Calculated properties

With r2SCAN, we obtain for RuO2 (P42/mnm) (rutile-type structure, in shear on (110) along [001], other stresses relaxed) (remark: run without spin, though a magnetic state lies lower at the highest stress; past the first instability in r2SCAN) a strain energy at 28% shear strain of 301.2 meV atom⁻¹ and a strain energy at 28.9% shear strain of 320.4 meV atom⁻¹.
With r2SCAN, we obtain for GeTe (No. 160) (polar rhombohedral structure, in compression along [10-10], other stresses relaxed) (remark: past the first instability in r2SCAN) a strain energy at 20% compressive strain of 198.6 meV atom⁻¹, a strain energy at 21% compressive strain of 218.6 meV atom⁻¹, a strain energy at 21.7% compressive strain of 232.2 meV atom⁻¹, a strain energy at 22% compressive strain of 238.9 meV atom⁻¹, a strain energy at 22.5% compressive strain of 248.8 meV atom⁻¹ and a strain energy at 23% compressive strain of 258.5 meV atom⁻¹.
Calculations on Co (No. 194) (uniaxial strain ⊥ (11-20), zero transverse strain) with PBEsol (remark: past the first instability in PBEsol) yield an elastic strain energy per atom under a tensile strain of 12% of 129.3 meV atom⁻¹, an elastic strain energy per atom under a tensile strain of 15% of 182.1 meV atom⁻¹, an elastic strain energy per atom under a tensile strain of 18% of 238.0 meV atom⁻¹, an elastic strain energy per atom under a tensile strain of 21% of 296.2 meV atom⁻¹, an elastic strain energy per atom under a tensile strain of 24% of 356.3 meV atom⁻¹ and an elastic strain energy per atom under a tensile strain of 27% of 418.0 meV atom⁻¹.